First-principles data

Ti3Al2 (R-3m) / EAM (force field) / C44 18.74 GPa / Hill-averaged Poisson ratio 0.396 / longitudinal acoustic velocity (polycrystalline average) 5.487 km/s / transverse elastic wave velocity in the polycrystal 2.280 km/s / Θ_D (elastic) 293.3 K
InGaSb2 (P2/m) / PET-MAD-S 1.6 (machine-learned potential) (remark: doubtful; without LO-TO splitting) / maximum zone-center phonon frequency (no LO-TO splitting) 138 cm-1
Ru2AuAl3 (Cmmm) / DFT-LDA / mean density of states in a window of roughly ±0.2 eV centred on E_F 0.207 states/eV per atom
Au3F2H4Na3 (#8) / TASK / electron effective mass 0.48 m₀
RbAuS2O8 (P-1) / r2SCAN meta-GGA / average electronic part of the relative permittivity 3.110 / zero-frequency electronic refractive index (directional average) 1.764
Na4P2Zn (#166) / PBEsol+U / mean atomic volume 24.6 Å3/atom
Al4GaInN6 (#156) / PET-MAD-S 1.6 (machine-learned potential) / shear modulus (VRH average) 103.8 GPa / E_Hill 262.5 GPa / C11 337.9 GPa / C12 118.9 GPa / C13 97.77 GPa / C33 365.7 GPa
Cl6Na2SnSr (#146) / r2SCAN meta-GGA / ΔE_f -2.00 eV per atom
S5Sn3Te3Ti (#6) / HSE12 / theoretical band gap 0.00 eV
CuSr2 (#58) / r2SCAN+D3(BJ) (remark: doubtful: it includes the strain energy of another functional's geometry) / ΔE_f 0.08 eV per atom
As2AuCs4Cu (#12), at 8 GPa / AK13 / average electronic part of the relative permittivity 6.777 / zero-frequency electronic refractive index (directional average) 2.603
AgCuV2 (#99) / MS2 (remark: doubtful: it includes the strain energy of another functional's geometry) / ΔE_f 0.19 eV per atom